DFT results

- H_i in a-In-Al-Zn-O (In:Al:Zn = 3:1:2): HISS + transition-state theory with r2SCAN prefactors (remark: a learned potential made the glass; the activation energy is too high, to judge by measurements on In-Ga-Zn oxides) standard deviation over samples of the activation energy of the defect's diffusivity at charge +1, 100 to 400 °C 0.18 eV
- interstitial H in amorphous In-Ga-Zn oxide (In:Ga:Zn = 10:1:1): HSE06 + transition-state theory with r2SCAN prefactors (remark: a learned potential made the glass; the activation energy is too high, to judge by measurements) standard deviation over samples of the activation energy of the defect's diffusivity at charge +1, 100 to 400 °C 0.16 eV
- H_i in a-In-Si-Zn-O (In:Si:Zn = 3:1:2): r2SCAN + transition-state theory (remark: a learned potential made the glass; the activation energy is too high, to judge by measurements on In-Ga-Zn oxides) standard deviation over samples of the activation energy of the defect's diffusivity at charge +1, 100 to 400 °C 0.11 eV
- interstitial H in amorphous In-W oxide (In:W = 14:1): r2SCAN + transition-state theory (remark: a learned potential made the glass; the activation energy is too high, to judge by measurements on In-Ga-Zn oxides) standard deviation over samples of the activation energy of the defect's diffusivity at charge +1, 100 to 400 °C 0.18 eV